Relaxed structures from a DFT study of a neutral Bi atom on Ge's site in clean Ge(001)-2×1, strained by −3.0% in its plane

They can include metastable forms and reference structures, such as a clean host or a free molecule. Learned potentials proposed many of the starting structures, and made any amorphous part.

A slab (BiGe111H16), relaxed in r2SCAN+rVV10 with the first 32 atoms held:
128
Lattice="10.975 0 0 0 10.975 0 0 0 32.5" pbc="T T F"
H 3.304 0.56 6
H 8.791 0.56 6
H 4.928 2.184 6
H 10.415 2.184 6
H 0.56 3.304 6
H 6.047 3.304 6
H 2.184 4.928 6
H 7.671 4.928 6
H 3.304 6.047 6
H 8.791 6.047 6
H 4.928 7.671 6
H 10.415 7.671 6
H 0.56 8.791 6
H 6.047 8.791 6
H 2.184 10.415 6
H 7.671 10.415 6
Ge 4.116 1.372 7.026
Ge 9.603 1.372 7.026
Ge 1.372 4.116 7.026
Ge 6.859 4.116 7.026
Ge 4.116 6.859 7.026
Ge 9.603 6.859 7.026
Ge 1.372 9.603 7.026
Ge 6.859 9.603 7.026
Ge 0 0 8.47
Ge 5.487 0 8.47
Ge 2.744 2.744 8.47
Ge 8.231 2.744 8.47
Ge 0 5.487 8.47
Ge 5.487 5.487 8.47
Ge 2.744 8.231 8.47
Ge 8.231 8.231 8.47
Ge 1.372 1.372 9.903
Ge 6.859 1.372 9.91
Ge 4.116 4.116 9.91
Ge 9.603 4.116 9.904
Ge 1.372 6.859 9.91
Ge 6.859 6.859 9.903
Ge 4.116 9.603 9.904
Ge 9.603 9.603 9.91
Ge 2.744 0 11.344
Ge 0 2.744 11.344
Ge 8.231 5.488 11.344
Ge 5.488 8.231 11.344
Ge 8.231 0 11.357
Ge 5.487 2.743 11.357
Ge 2.743 5.487 11.357
Ge 0 8.231 11.357
Ge 4.109 1.367 12.793
Ge 9.608 1.377 12.791
Ge 1.367 4.109 12.793
Ge 6.865 4.12 12.791
Ge 4.12 6.865 12.791
Ge 9.598 6.855 12.793
Ge 1.377 9.608 12.791
Ge 6.855 9.598 12.793
Ge 0.006 0.006 14.236
Ge 2.733 2.733 14.244
Ge 8.242 2.754 14.239
Ge 5.493 5.493 14.238
Ge 10.968 5.48 14.238
Ge 2.754 8.242 14.239
Ge 8.222 8.222 14.243
Ge 5.48 10.968 14.238
Ge 1.366 1.366 15.705
Ge 6.86 1.375 15.656
Ge 4.115 4.115 15.66
Ge 9.606 4.118 15.705
Ge 1.374 6.86 15.656
Ge 6.855 6.855 15.704
Ge 4.118 9.606 15.705
Ge 9.603 9.603 15.659
Ge 8.229 0.002 17.097
Ge 5.489 2.744 17.101
Ge 2.744 5.489 17.101
Ge 0.002 8.229 17.097
Ge 10.973 2.742 17.164
Ge 8.229 5.485 17.164
Ge 5.485 8.229 17.164
Ge 2.742 10.973 17.164
Ge 4.135 1.397 18.572
Ge 9.572 1.354 18.575
Ge 1.397 4.135 18.572
Ge 6.836 4.09 18.578
Ge 4.09 6.836 18.578
Ge 9.625 6.882 18.568
Ge 1.354 9.572 18.575
Ge 6.882 9.625 18.568
Ge 5.504 0.02 20.017
Ge 8.181 2.699 20.045
Ge 2.8 2.8 20.032
Ge 0.02 5.504 20.016
Ge 5.465 5.465 20.031
Ge 2.699 8.181 20.045
Ge 8.281 8.281 20.023
Ge 10.951 10.951 20.013
Ge 1.384 1.385 21.353
Ge 9.576 4.126 21.384
Ge 6.877 6.877 21.367
Ge 4.126 9.577 21.384
Ge 6.827 1.35 21.559
Ge 4.136 4.135 21.578
Ge 1.35 6.827 21.559
Ge 9.621 9.621 21.553
Ge 10.972 2.739 22.785
Ge 8.206 5.492 22.822
Ge 5.492 8.207 22.823
Ge 2.739 10.972 22.784
Ge 10.948 8.203 23.047
Ge 8.203 10.948 23.047
Ge 5.495 2.741 23.078
Ge 2.742 5.495 23.078
Ge 3.96 1.396 24.413
Ge 9.546 1.509 24.377
Ge 1.397 3.959 24.414
Ge 6.978 4.14 24.403
Ge 9.402 6.92 24.44
Ge 4.14 6.978 24.403
Ge 6.922 9.402 24.441
Ge 1.509 9.545 24.377
Ge 0.698 0.698 25.216
Ge 10.233 4.776 25.213
Ge 4.778 10.232 25.213
Ge 8.579 3.104 26.045
Ge 3.104 8.579 26.045
Ge 2.363 2.362 26.091
Bi 5.861 5.861 26.195
Ge 7.915 7.914 26.177

A slab (BiGe111H16), relaxed in r2SCAN+rVV10 with the first 32 atoms held:
128
Lattice="10.975 0 0 0 10.975 0 0 0 32.5" pbc="T T F"
H 3.304 0.56 6
H 8.791 0.56 6
H 4.928 2.184 6
H 10.415 2.184 6
H 0.56 3.304 6
H 6.047 3.304 6
H 2.184 4.928 6
H 7.671 4.928 6
H 3.304 6.047 6
H 8.791 6.047 6
H 4.928 7.671 6
H 10.415 7.671 6
H 0.56 8.791 6
H 6.047 8.791 6
H 2.184 10.415 6
H 7.671 10.415 6
Ge 4.116 1.372 7.026
Ge 9.603 1.372 7.026
Ge 1.372 4.116 7.026
Ge 6.859 4.116 7.026
Ge 4.116 6.859 7.026
Ge 9.603 6.859 7.026
Ge 1.372 9.603 7.026
Ge 6.859 9.603 7.026
Ge 0 0 8.47
Ge 5.487 0 8.47
Ge 2.744 2.744 8.47
Ge 8.231 2.744 8.47
Ge 0 5.487 8.47
Ge 5.487 5.487 8.47
Ge 2.744 8.231 8.47
Ge 8.231 8.231 8.47
Ge 1.372 1.372 9.903
Ge 6.86 1.372 9.91
Ge 4.115 4.115 9.91
Ge 9.603 4.116 9.904
Ge 1.372 6.86 9.91
Ge 6.859 6.859 9.903
Ge 4.116 9.603 9.904
Ge 9.603 9.603 9.91
Ge 2.743 0 11.344
Ge 0 2.743 11.344
Ge 8.23 5.488 11.344
Ge 5.488 8.23 11.344
Ge 8.232 0 11.357
Ge 5.488 2.744 11.356
Ge 2.744 5.488 11.356
Ge 0 8.232 11.357
Ge 4.111 1.366 12.792
Ge 9.61 1.376 12.793
Ge 1.366 4.111 12.791
Ge 6.864 4.121 12.792
Ge 4.121 6.864 12.792
Ge 9.597 6.855 12.792
Ge 1.376 9.609 12.793
Ge 6.855 9.597 12.792
Ge 0.01 0.01 14.243
Ge 2.737 2.737 14.237
Ge 8.239 2.752 14.237
Ge 5.497 5.497 14.241
Ge 10.963 5.477 14.238
Ge 2.752 8.239 14.237
Ge 8.225 8.225 14.24
Ge 5.477 10.963 14.238
Ge 1.376 1.376 15.705
Ge 6.859 1.369 15.652
Ge 4.116 4.116 15.659
Ge 9.601 4.114 15.704
Ge 1.369 6.859 15.652
Ge 6.862 6.862 15.704
Ge 4.113 9.601 15.704
Ge 9.605 9.605 15.663
Ge 8.23 0.004 17.1
Ge 5.491 2.74 17.094
Ge 2.74 5.49 17.094
Ge 0.005 8.23 17.1
Ge 2.745 0.001 17.164
Ge 0.001 2.745 17.164
Ge 8.232 5.489 17.164
Ge 5.489 8.232 17.164
Ge 4.146 1.391 18.572
Ge 9.583 1.35 18.576
Ge 1.391 4.146 18.573
Ge 6.838 4.087 18.568
Ge 4.087 6.838 18.568
Ge 9.63 6.883 18.573
Ge 1.35 9.583 18.576
Ge 6.883 9.629 18.573
Ge 5.536 0.043 20.038
Ge 8.216 2.726 20.026
Ge 2.768 2.768 20.012
Ge 5.439 5.439 20.01
Ge 0.043 5.536 20.038
Ge 2.725 8.216 20.026
Ge 8.264 8.264 20.022
Ge 10.921 10.921 20.032
Ge 6.846 6.845 21.339
Ge 1.362 1.36 21.36
Ge 9.597 4.147 21.392
Ge 4.148 9.596 21.391
Ge 4.101 4.101 21.547
Ge 6.894 1.379 21.56
Ge 1.379 6.895 21.56
Ge 9.589 9.589 21.58
Ge 2.749 0.004 22.793
Ge 0.007 2.748 22.793
Ge 8.25 5.56 22.803
Ge 5.561 8.249 22.802
Ge 5.494 2.743 23.035
Ge 2.743 5.495 23.035
Ge 10.954 8.207 23.092
Ge 8.206 10.955 23.091
Ge 4.181 1.214 24.402
Ge 9.767 1.321 24.411
Ge 1.214 4.182 24.402
Ge 6.889 4.238 24.358
Ge 4.237 6.892 24.356
Ge 1.318 9.769 24.413
Ge 9.459 6.85 24.456
Ge 6.85 9.46 24.455
Ge 2.044 2.045 25.238
Ge 9.01 3.469 25.221
Ge 3.467 9.012 25.22
Ge 10.584 5.201 26.042
Ge 5.201 10.585 26.042
Ge 0.375 0.377 26.099
Ge 7.999 8.001 26.134
Bi 5.954 5.957 26.242

A slab (BiGe111H16), relaxed in r2SCAN+rVV10 with the first 32 atoms held:
128
Lattice="10.975 0 0 0 10.975 0 0 0 32.5" pbc="T T F"
H 3.304 0.56 6
H 8.791 0.56 6
H 4.928 2.184 6
H 10.415 2.184 6
H 0.56 3.304 6
H 6.047 3.304 6
H 2.184 4.928 6
H 7.671 4.928 6
H 3.304 6.047 6
H 8.791 6.047 6
H 4.928 7.671 6
H 10.415 7.671 6
H 0.56 8.791 6
H 6.047 8.791 6
H 2.184 10.415 6
H 7.671 10.415 6
Ge 4.116 1.372 7.026
Ge 9.603 1.372 7.026
Ge 1.372 4.116 7.026
Ge 6.859 4.116 7.026
Ge 4.116 6.859 7.026
Ge 9.603 6.859 7.026
Ge 1.372 9.603 7.026
Ge 6.859 9.603 7.026
Ge 0 0 8.47
Ge 5.487 0 8.47
Ge 2.744 2.744 8.47
Ge 8.231 2.744 8.47
Ge 0 5.487 8.47
Ge 5.487 5.487 8.47
Ge 2.744 8.231 8.47
Ge 8.231 8.231 8.47
Ge 1.372 1.372 9.904
Ge 6.859 1.371 9.91
Ge 4.115 4.116 9.91
Ge 9.603 4.116 9.904
Ge 1.372 6.859 9.91
Ge 6.86 6.859 9.905
Ge 4.116 9.603 9.904
Ge 9.603 9.604 9.91
Ge 2.743 -0.001 11.343
Ge 0.001 2.745 11.342
Ge 8.231 5.487 11.344
Ge 5.488 8.232 11.343
Ge 8.232 0.001 11.355
Ge 5.486 2.743 11.352
Ge 2.745 5.488 11.354
Ge -0.001 8.231 11.354
Ge 4.11 1.367 12.79
Ge 9.608 1.379 12.791
Ge 1.369 4.111 12.791
Ge 6.863 4.117 12.79
Ge 4.12 6.866 12.791
Ge 9.598 6.856 12.792
Ge 1.376 9.606 12.791
Ge 6.856 9.598 12.792
Ge 0.006 0.006 14.232
Ge 2.735 2.735 14.235
Ge 8.238 2.752 14.236
Ge 5.494 5.493 14.231
Ge 10.971 5.482 14.233
Ge 2.752 8.24 14.237
Ge 8.224 8.224 14.237
Ge 5.481 10.969 14.232
Ge 1.369 1.369 15.698
Ge 6.861 1.368 15.659
Ge 4.114 4.117 15.655
Ge 9.603 4.121 15.696
Ge 1.372 6.86 15.661
Ge 6.859 6.854 15.697
Ge 4.118 9.607 15.698
Ge 9.604 9.605 15.659
Ge 10.966 2.74 17.145
Ge 5.493 2.751 17.087
Ge 2.74 5.482 17.096
Ge 0.003 8.237 17.096
Ge 5.485 8.225 17.145
Ge 8.227 10.968 17.1
Ge 2.745 0.002 17.152
Ge 8.241 5.497 17.154
Ge 4.139 1.405 18.558
Ge 9.576 1.352 18.568
Ge 1.378 4.132 18.562
Ge 6.851 4.096 18.562
Ge 4.09 6.84 18.565
Ge 9.626 6.896 18.578
Ge 1.358 9.581 18.572
Ge 6.886 9.598 18.57
Ge 5.514 0.019 19.982
Ge 8.205 2.72 20.023
Ge 2.764 2.774 20.005
Ge 0.026 5.521 20.011
Ge 5.478 5.472 19.994
Ge 2.708 8.188 20.025
Ge 10.944 10.948 20.004
Ge 8.272 8.264 20.053
Ge 1.361 1.374 21.373
Ge 9.602 4.13 21.39
Ge 6.854 6.852 21.409
Ge 4.113 9.612 21.36
Ge 6.871 1.334 21.516
Ge 4.104 4.157 21.499
Ge 1.36 6.85 21.557
Ge 9.622 9.628 21.568
Ge 0.038 2.792 22.796
Ge 8.247 5.492 22.845
Ge 5.511 8.284 22.796
Ge 2.692 10.93 22.784
Ge 5.346 2.621 22.897
Ge 2.773 5.505 23.027
Ge 10.965 8.22 23.043
Ge 8.26 0.044 23.051
Ge 3.924 1.346 24.382
Ge 9.653 1.538 24.4
Ge 1.477 3.982 24.398
Ge 9.486 6.871 24.439
Ge 4.071 7.072 24.375
Ge 1.51 9.519 24.429
Ge 6.931 9.506 24.419
Bi 6.909 3.95 24.689
Ge 0.757 0.681 25.206
Ge 4.796 10.257 25.227
Ge 10.418 4.838 25.32
Ge 6.172 6.432 25.33
Ge 2.4 2.366 26.072
Ge 7.96 7.974 26.105
Ge 3.12 8.604 26.098
Ge 8.989 3.036 26.311

A slab (BiGe111H16), relaxed in r2SCAN+rVV10 with the first 32 atoms held:
128
Lattice="10.975 0 0 0 10.975 0 0 0 32.5" pbc="T T F"
H 3.304 0.56 6
H 8.791 0.56 6
H 4.928 2.184 6
H 10.415 2.184 6
H 0.56 3.304 6
H 6.047 3.304 6
H 2.184 4.928 6
H 7.671 4.928 6
H 3.304 6.047 6
H 8.791 6.047 6
H 4.928 7.671 6
H 10.415 7.671 6
H 0.56 8.791 6
H 6.047 8.791 6
H 2.184 10.415 6
H 7.671 10.415 6
Ge 4.116 1.372 7.026
Ge 9.603 1.372 7.026
Ge 1.372 4.116 7.026
Ge 6.859 4.116 7.026
Ge 4.116 6.859 7.026
Ge 9.603 6.859 7.026
Ge 1.372 9.603 7.026
Ge 6.859 9.603 7.026
Ge 0 0 8.47
Ge 5.487 0 8.47
Ge 2.744 2.744 8.47
Ge 8.231 2.744 8.47
Ge 0 5.487 8.47
Ge 5.487 5.487 8.47
Ge 2.744 8.231 8.47
Ge 8.231 8.231 8.47
Ge 1.372 1.372 9.904
Ge 6.86 1.372 9.91
Ge 4.115 4.116 9.91
Ge 9.603 4.116 9.905
Ge 1.372 6.859 9.91
Ge 6.86 6.859 9.904
Ge 4.115 9.603 9.904
Ge 9.603 9.603 9.91
Ge 2.743 -0.001 11.343
Ge 0.001 2.744 11.343
Ge 8.231 5.487 11.344
Ge 5.488 8.232 11.342
Ge 8.232 0.001 11.354
Ge 5.487 2.742 11.352
Ge 2.745 5.488 11.355
Ge 0 8.231 11.354
Ge 4.111 1.366 12.79
Ge 9.61 1.376 12.791
Ge 1.367 4.112 12.792
Ge 6.861 4.119 12.79
Ge 4.122 6.864 12.791
Ge 9.599 6.854 12.792
Ge 1.375 9.608 12.791
Ge 6.855 9.6 12.791
Ge 0.009 0.008 14.237
Ge 2.738 2.737 14.232
Ge 8.237 2.75 14.231
Ge 5.496 5.494 14.236
Ge 10.968 5.48 14.237
Ge 2.75 8.237 14.232
Ge 8.226 8.227 14.233
Ge 5.478 10.966 14.235
Ge 1.376 1.374 15.699
Ge 6.861 1.37 15.655
Ge 4.112 4.117 15.659
Ge 9.598 4.115 15.697
Ge 1.374 6.86 15.659
Ge 6.865 6.86 15.696
Ge 4.113 9.6 15.698
Ge 9.604 9.603 15.661
Ge 5.495 2.749 17.087
Ge 10.969 2.741 17.146
Ge 2.737 5.483 17.1
Ge 0.006 8.234 17.096
Ge 5.484 8.222 17.145
Ge 8.226 10.971 17.096
Ge 2.746 0.001 17.152
Ge 8.241 5.497 17.154
Ge 9.584 1.346 18.565
Ge 4.149 1.395 18.558
Ge 1.367 4.142 18.57
Ge 6.84 4.107 18.562
Ge 4.096 6.832 18.568
Ge 9.64 6.882 18.578
Ge 1.35 9.589 18.572
Ge 6.876 9.61 18.562
Ge 5.518 0.02 20.005
Ge 8.216 2.734 19.994
Ge 2.763 2.77 19.982
Ge 5.464 5.461 20.023
Ge 2.717 8.201 20.004
Ge 8.265 8.257 20.011
Ge 10.932 10.939 20.025
Ge 0.033 5.528 20.053
Ge 1.381 1.369 21.36
Ge 9.596 4.111 21.409
Ge 6.874 6.859 21.39
Ge 4.118 9.592 21.373
Ge 6.901 1.36 21.499
Ge 4.078 4.127 21.516
Ge 1.397 6.878 21.568
Ge 9.594 9.592 21.557
Ge 0.053 2.767 22.796
Ge 8.235 5.503 22.844
Ge 5.536 8.269 22.796
Ge 2.699 10.924 22.783
Ge 5.365 2.603 22.897
Ge 8.248 0.029 23.027
Ge 10.964 8.221 23.043
Ge 2.788 5.517 23.05
Ge 4.09 1.18 24.382
Ge 9.816 1.327 24.375
Ge 1.275 4.187 24.419
Ge 9.615 6.743 24.439
Ge 4.282 6.909 24.4
Ge 1.288 9.741 24.429
Ge 6.726 9.708 24.399
Bi 6.694 4.166 24.689
Ge 2.026 2.052 25.226
Ge 3.424 8.988 25.207
Ge 9.177 3.428 25.329
Ge 7.582 7.675 25.321
Ge 0.373 0.376 26.097
Ge 10.718 5.217 26.105
Ge 5.11 10.631 26.072
Ge 5.78 6.245 26.312

A slab (BiGe111H16), relaxed in r2SCAN+rVV10 with the first 32 atoms held:
128
Lattice="10.975 0 0 0 10.975 0 0 0 32.5" pbc="T T F"
H 3.304 0.56 6
H 8.791 0.56 6
H 4.928 2.184 6
H 10.415 2.184 6
H 0.56 3.304 6
H 6.047 3.304 6
H 2.184 4.928 6
H 7.671 4.928 6
H 3.304 6.047 6
H 8.791 6.047 6
H 4.928 7.671 6
H 10.415 7.671 6
H 0.56 8.791 6
H 6.047 8.791 6
H 2.184 10.415 6
H 7.671 10.415 6
Ge 4.116 1.372 7.026
Ge 9.603 1.372 7.026
Ge 1.372 4.116 7.026
Ge 6.859 4.116 7.026
Ge 4.116 6.859 7.026
Ge 9.603 6.859 7.026
Ge 1.372 9.603 7.026
Ge 6.859 9.603 7.026
Ge 0 0 8.47
Ge 5.487 0 8.47
Ge 2.744 2.744 8.47
Ge 8.231 2.744 8.47
Ge 0 5.487 8.47
Ge 5.487 5.487 8.47
Ge 2.744 8.231 8.47
Ge 8.231 8.231 8.47
Ge 1.371 1.372 9.903
Ge 6.859 1.371 9.91
Ge 4.116 4.116 9.91
Ge 9.603 4.116 9.904
Ge 1.372 6.858 9.91
Ge 6.859 6.86 9.904
Ge 4.116 9.603 9.904
Ge 9.603 9.603 9.91
Ge 2.742 0 11.343
Ge 0.001 2.745 11.344
Ge 8.231 5.488 11.344
Ge 5.488 8.232 11.344
Ge 8.232 0 11.357
Ge 5.486 2.742 11.355
Ge 2.745 5.487 11.358
Ge -0.001 8.23 11.356
Ge 4.108 1.366 12.792
Ge 9.609 1.378 12.791
Ge 1.368 4.11 12.794
Ge 6.863 4.119 12.789
Ge 4.122 6.866 12.793
Ge 9.598 6.854 12.793
Ge 1.377 9.606 12.79
Ge 6.855 9.599 12.794
Ge 0.007 0.005 14.235
Ge 2.734 2.732 14.242
Ge 8.239 2.755 14.236
Ge 5.495 5.493 14.237
Ge 10.969 5.481 14.238
Ge 2.754 8.241 14.239
Ge 8.221 8.221 14.241
Ge 5.478 10.968 14.237
Ge 1.368 1.364 15.704
Ge 6.857 1.377 15.653
Ge 4.114 4.116 15.659
Ge 9.603 4.119 15.701
Ge 1.375 6.862 15.658
Ge 6.858 6.853 15.705
Ge 4.118 9.604 15.705
Ge 9.603 9.603 15.657
Ge 5.491 2.751 17.1
Ge 2.741 5.486 17.1
Ge 0.004 8.233 17.097
Ge 8.221 10.973 17.089
Ge 10.966 2.738 17.154
Ge 8.239 5.491 17.167
Ge 5.482 8.221 17.161
Ge 2.745 10.973 17.165
Ge 9.566 1.348 18.564
Ge 4.139 1.401 18.569
Ge 1.383 4.133 18.564
Ge 6.841 4.099 18.577
Ge 4.089 6.83 18.581
Ge 9.634 6.889 18.578
Ge 1.355 9.573 18.578
Ge 6.883 9.615 18.563
Ge 5.503 0.011 20.002
Ge 8.188 2.704 20.034
Ge 2.783 2.795 20.015
Ge 0.029 5.508 20.026
Ge 5.477 5.472 20.037
Ge 2.696 8.174 20.043
Ge 8.283 8.283 20.028
Ge 10.938 10.95 20.004
Ge 1.362 1.388 21.345
Ge 9.578 4.125 21.388
Ge 6.87 6.9 21.388
Ge 4.122 9.575 21.374
Ge 6.856 1.325 21.536
Ge 4.105 4.149 21.551
Ge 1.364 6.822 21.583
Ge 9.626 9.623 21.563
Ge 0.02 2.77 22.793
Ge 8.233 5.52 22.821
Ge 5.492 8.245 22.844
Ge 2.689 10.936 22.754
Ge 5.384 2.63 22.978
Ge 2.795 5.524 23.111
Ge 10.937 8.188 23.059
Ge 8.224 10.964 23.064
Ge 3.92 1.309 24.384
Ge 9.587 1.526 24.381
Ge 1.459 3.96 24.423
Ge 1.527 9.493 24.383
Ge 4.274 6.927 24.46
Ge 9.397 6.916 24.476
Ge 6.968 9.415 24.471
Bi 6.769 4.218 24.67
Ge 0.739 0.672 25.215
Ge 10.309 4.788 25.235
Ge 4.799 10.181 25.221
Ge 2.399 2.336 26.093
Ge 3.131 8.544 26.062
Ge 8.801 3.049 26.213
Ge 7.853 7.876 26.189
Ge 5.78 6.193 26.342

A slab (BiGe111H16), relaxed in r2SCAN+rVV10 with the first 32 atoms held:
128
Lattice="10.975 0 0 0 10.975 0 0 0 32.5" pbc="T T F"
H 3.304 0.56 6
H 8.791 0.56 6
H 4.928 2.184 6
H 10.415 2.184 6
H 0.56 3.304 6
H 6.047 3.304 6
H 2.184 4.928 6
H 7.671 4.928 6
H 3.304 6.047 6
H 8.791 6.047 6
H 4.928 7.671 6
H 10.415 7.671 6
H 0.56 8.791 6
H 6.047 8.791 6
H 2.184 10.415 6
H 7.671 10.415 6
Ge 4.116 1.372 7.026
Ge 9.603 1.372 7.026
Ge 1.372 4.116 7.026
Ge 6.859 4.116 7.026
Ge 4.116 6.859 7.026
Ge 9.603 6.859 7.026
Ge 1.372 9.603 7.026
Ge 6.859 9.603 7.026
Ge 0 0 8.47
Ge 5.487 0 8.47
Ge 2.744 2.744 8.47
Ge 8.231 2.744 8.47
Ge 0 5.487 8.47
Ge 5.487 5.487 8.47
Ge 2.744 8.231 8.47
Ge 8.231 8.231 8.47
Ge 1.372 1.372 9.904
Ge 6.86 1.371 9.91
Ge 4.116 4.116 9.91
Ge 9.603 4.116 9.903
Ge 1.372 6.859 9.91
Ge 6.859 6.859 9.904
Ge 4.116 9.604 9.903
Ge 9.604 9.603 9.91
Ge 0 2.745 11.343
Ge 8.231 5.486 11.345
Ge 5.488 8.233 11.344
Ge 2.743 10.974 11.344
Ge 8.233 0.001 11.357
Ge 5.487 2.743 11.354
Ge 2.745 5.489 11.357
Ge 0.001 8.231 11.357
Ge 4.11 1.367 12.79
Ge 9.609 1.379 12.793
Ge 1.367 4.111 12.792
Ge 6.863 4.118 12.791
Ge 4.121 6.868 12.793
Ge 9.598 6.854 12.792
Ge 1.378 9.607 12.793
Ge 6.856 9.598 12.792
Ge 0.009 0.007 14.237
Ge 2.733 2.733 14.237
Ge 8.24 2.753 14.242
Ge 5.495 5.495 14.235
Ge 10.969 5.481 14.239
Ge 2.753 8.241 14.244
Ge 8.223 8.221 14.239
Ge 5.481 10.969 14.235
Ge 1.371 1.369 15.704
Ge 6.859 1.371 15.658
Ge 4.11 4.119 15.652
Ge 9.605 4.12 15.705
Ge 1.371 6.861 15.664
Ge 6.861 6.853 15.701
Ge 4.121 9.609 15.705
Ge 9.605 9.602 15.656
Ge 5.489 2.756 17.087
Ge 2.738 5.482 17.103
Ge 0.001 8.236 17.104
Ge 8.23 10.968 17.096
Ge 2.747 0.003 17.164
Ge 10.972 2.74 17.161
Ge 8.241 5.497 17.168
Ge 5.489 8.225 17.155
Ge 9.577 1.343 18.569
Ge 4.141 1.412 18.563
Ge 1.381 4.138 18.577
Ge 6.84 4.098 18.565
Ge 4.089 6.839 18.568
Ge 9.634 6.891 18.589
Ge 1.355 9.582 18.579
Ge 6.895 9.602 18.569
Ge 5.518 0.02 19.983
Ge 8.192 2.709 20.016
Ge 2.775 2.783 20.026
Ge 0.023 5.514 20.045
Ge 5.475 5.479 20.013
Ge 2.692 8.172 20.032
Ge 10.95 10.949 20.023
Ge 8.284 8.275 20.062
Ge 4.105 9.607 21.337
Ge 1.344 1.408 21.383
Ge 9.575 4.11 21.387
Ge 6.875 6.857 21.409
Ge 6.875 1.323 21.52
Ge 4.102 4.174 21.527
Ge 1.365 6.843 21.592
Ge 9.642 9.618 21.589
Ge 0.033 2.819 22.827
Ge 5.503 8.289 22.784
Ge 2.697 10.939 22.76
Ge 5.381 2.643 22.922
Ge 8.277 5.523 22.855
Ge 8.291 0.06 23.076
Ge 2.748 5.472 23.104
Ge 10.945 8.188 23.11
Ge 3.904 1.382 24.362
Ge 4.1 7.059 24.389
Ge 1.528 9.533 24.42
Ge 6.951 9.493 24.4
Ge 9.622 1.598 24.457
Ge 1.271 4.108 24.466
Ge 9.609 6.69 24.511
Bi 7.029 3.896 24.699
Ge 0.78 0.733 25.203
Ge 4.793 10.262 25.234
Ge 6.25 6.396 25.32
Ge 2.377 2.436 26.039
Ge 10.734 5.158 26.135
Ge 8.014 7.938 26.064
Ge 3.126 8.6 26.114
Ge 9.077 3.138 26.404

A slab (BiGe111H16), relaxed in r2SCAN+rVV10 with the first 32 atoms held:
128
Lattice="10.975 0 0 0 10.975 0 0 0 32.5" pbc="T T F"
H 3.304 0.56 6
H 8.791 0.56 6
H 4.928 2.184 6
H 10.415 2.184 6
H 0.56 3.304 6
H 6.047 3.304 6
H 2.184 4.928 6
H 7.671 4.928 6
H 3.304 6.047 6
H 8.791 6.047 6
H 4.928 7.671 6
H 10.415 7.671 6
H 0.56 8.791 6
H 6.047 8.791 6
H 2.184 10.415 6
H 7.671 10.415 6
Ge 4.116 1.372 7.026
Ge 9.603 1.372 7.026
Ge 1.372 4.116 7.026
Ge 6.859 4.116 7.026
Ge 4.116 6.859 7.026
Ge 9.603 6.859 7.026
Ge 1.372 9.603 7.026
Ge 6.859 9.603 7.026
Ge 0 0 8.47
Ge 5.487 0 8.47
Ge 2.744 2.744 8.47
Ge 8.231 2.744 8.47
Ge 0 5.487 8.47
Ge 5.487 5.487 8.47
Ge 2.744 8.231 8.47
Ge 8.231 8.231 8.47
Ge 1.372 1.372 9.905
Ge 6.86 1.371 9.909
Ge 4.115 4.117 9.909
Ge 9.603 4.116 9.905
Ge 1.372 6.859 9.91
Ge 6.859 6.859 9.905
Ge 4.116 9.603 9.905
Ge 9.603 9.603 9.91
Ge 2.744 0 11.344
Ge 0 2.744 11.343
Ge 5.487 2.744 11.349
Ge 8.231 5.488 11.344
Ge 5.488 8.231 11.343
Ge 8.231 0 11.355
Ge 2.744 5.488 11.355
Ge 0 8.231 11.353
Ge 4.113 1.37 12.789
Ge 9.607 1.376 12.792
Ge 1.368 4.111 12.792
Ge 6.862 4.117 12.789
Ge 4.119 6.865 12.792
Ge 9.599 6.857 12.792
Ge 1.376 9.606 12.792
Ge 6.856 9.597 12.792
Ge 0.005 0.004 14.234
Ge 2.738 2.736 14.235
Ge 8.237 2.751 14.235
Ge 5.493 5.491 14.231
Ge 10.971 5.484 14.234
Ge 2.75 8.239 14.238
Ge 8.225 8.224 14.238
Ge 5.482 10.971 14.231
Ge 1.374 1.367 15.694
Ge 6.863 1.367 15.66
Ge 4.112 4.12 15.66
Ge 9.602 4.121 15.694
Ge 1.371 6.86 15.665
Ge 6.859 6.852 15.694
Ge 4.116 9.611 15.694
Ge 9.604 9.602 15.665
Ge 0 2.744 17.135
Ge 5.488 2.744 17.087
Ge 2.743 5.489 17.104
Ge 0 8.231 17.104
Ge 5.488 8.231 17.134
Ge 8.232 10.973 17.104
Ge 8.237 5.492 17.154
Ge 2.738 10.97 17.154
Ge 4.132 1.398 18.559
Ge 9.598 1.353 18.563
Ge 1.377 4.135 18.564
Ge 6.843 4.09 18.559
Ge 4.089 6.864 18.565
Ge 9.621 6.886 18.582
Ge 1.354 9.576 18.582
Ge 6.886 9.598 18.564
Ge 8.229 2.732 20.006
Ge 2.746 2.755 20.006
Ge 0.023 5.514 20.02
Ge 5.485 5.493 19.979
Ge 2.707 8.198 20.047
Ge 8.268 8.264 20.046
Ge 10.951 10.948 20.02
Ge 5.49 10.969 19.979
Ge 6.947 1.257 21.445
Ge 1.367 1.363 21.409
Ge 9.607 4.124 21.409
Ge 4.027 4.231 21.446
Ge 6.862 6.854 21.407
Ge 4.113 9.609 21.407
Ge 1.349 6.851 21.567
Ge 9.626 9.611 21.567
Ge 0 2.744 22.822
Ge 8.258 5.512 22.842
Ge 5.488 8.232 22.813
Ge 2.716 10.95 22.841
Ge 0 8.231 23.046
Bi 5.487 2.743 23.15
Ge 2.725 5.496 23.059
Ge 8.25 10.966 23.058
Ge 9.557 1.536 24.421
Ge 1.418 3.951 24.422
Ge 9.481 6.928 24.438
Ge 4.093 6.993 24.416
Ge 1.495 9.534 24.438
Ge 6.882 9.469 24.417
Ge 3.805 1.263 24.632
Ge 7.168 4.223 24.633
Ge 0.634 0.642 25.267
Ge 10.34 4.844 25.267
Ge 6.209 6.299 25.326
Ge 4.766 10.164 25.328
Ge 7.908 7.949 26.107
Ge 3.067 8.512 26.106
Ge 2.219 2.354 26.196
Ge 8.755 3.131 26.195
